{"compound": "cubic Hf3P4", "space_group": "I-43d, no. 220", "method": "MS2", "electronic density of states near the Fermi level (within about 0.4 eV) [states/eV per atom]": 0.140}
{"compound": "tetragonal Lu2CoGa8", "space_group": "P4/mmm, no. 123", "method": "DFT (PBEsol)", "electronic density of states near the Fermi level (within about 0.4 eV) [states/eV per atom]": 0.355}
{"compound": "monoclinic Ti3VO8", "space_group": "C2/m, no. 12", "system": "under uniaxial strain of +3% in the [010] direction", "method": "WC", "remark": "doubtful", "electronic density of states near the Fermi level (within about 0.4 eV) [states/eV per atom]": 0.279, "degree of spin polarisation around EF [%]": 88.53}
{"compound": "rhombohedral C5Si9", "space_group": "R3m, no. 160", "method": "rSCAN", "electronic density of states near the Fermi level (within about 0.4 eV) [states/eV per atom]": 0.209}
{"compound": "tetragonal TiRuO4", "space_group": "P-42_1m, no. 113", "system": "under uniaxial strain of +1% in the [001] direction", "method": "r2SCAN meta-GGA", "electronic density of states near the Fermi level (within about 0.4 eV) [states/eV per atom]": 0.472}
{"compound": "hexagonal Ti4CP2", "space_group": "P-62m, no. 189", "method": "DFT (PBEsol)", "electronic density of states near the Fermi level (within about 0.4 eV) [states/eV per atom]": 0.617}
{"compound": "orthorhombic VPt2Si3", "space_group": "Pmc2_1, no. 26", "method": "DFT (PBEsol)", "electronic density of states near the Fermi level (within about 0.4 eV) [states/eV per atom]": 0.332}
{"compound": "monoclinic CoPt4Pd3Si8", "space_group": "Pm, no. 6", "system": "under uniaxial strain of +1.2% in the [100] direction", "method": "DFT-LDA", "electronic density of states near the Fermi level (within about 0.4 eV) [states/eV per atom]": 0.259}
{"compound": "monoclinic NbW3S8", "space_group": "Cm, no. 8", "system": "-3% [010] uniaxial strain, lateral dimensions fixed", "method": "GFN1-xTB (tight binding)", "electronic density of states near the Fermi level (within about 0.4 eV) [states/eV per atom]": 0.524, "strain energy [meV atom⁻¹]": 8.810, "uniaxial normal stress (compression negative) [GPa]": -6.021}
{"compound": "rhombohedral HfZr2CrF12", "space_group": "R-3m, no. 166", "system": "+3.6% (0001) biaxial strain, out-of-plane dimension fixed", "method": "DFT (PBEsol)", "electronic density of states near the Fermi level (within about 0.4 eV) [states/eV per atom]": 0.596, "maximum site-projected spin moment [Bohr magnetons]": 4.158, "strain energy [meV atom⁻¹]": 16.00, "⟨σ∥⟩ (tension positive) [GPa]": 3.571}
{"compound": "monoclinic Si8C7Ge", "space_group": "Pm, no. 6", "system": "under uniaxial strain of +0.75% in the [001] direction", "method": "DFT (PBE)", "electronic density of states near the Fermi level (within about 0.4 eV) [states/eV per atom]": 0.083, "strain energy [meV atom⁻¹]": 0.628, "uniaxial normal stress (compression negative) [GPa]": 2.358}
{"compound": "trigonal TiMo3S7Se", "space_group": "P3m1, no. 156", "method": "DFT-LDA", "electronic density of states near the Fermi level (within about 0.4 eV) [states/eV per atom]": 0.146}
{"compound": "Ta2HfTiO8", "space_group": "Immm", "method": "DFT (PBEsol)", "electronic density of states near the Fermi level (within about 0.4 eV) [states/eV per atom]": 0.433, "degree of spin polarisation around EF [%]": 40.82, "maximum site-projected spin moment [Bohr magnetons]": 0.648}
{"compound": "orthorhombic Ta2NbCN2", "space_group": "Imm2, no. 44", "system": "-2% (001) biaxial strain", "method": "vdW-DF-C09", "electronic density of states near the Fermi level (within about 0.4 eV) [states/eV per atom]": 0.237}
{"compound": "monoclinic ZrTi3Mo4Si8", "space_group": "C2, no. 5", "system": "under uniaxial strain of -1.5% in the [100] direction", "method": "DFT (PBEsol)", "electronic density of states near the Fermi level (within about 0.4 eV) [states/eV per atom]": 0.608, "strain energy [meV atom⁻¹]": 1.186, "uniaxial normal stress (compression negative) [GPa]": -1.253}
{"compound": "orthorhombic W2Co2CS", "space_group": "Pmn2_1, no. 31", "method": "r2SCAN meta-GGA", "electronic density of states near the Fermi level (within about 0.4 eV) [states/eV per atom]": 0.598}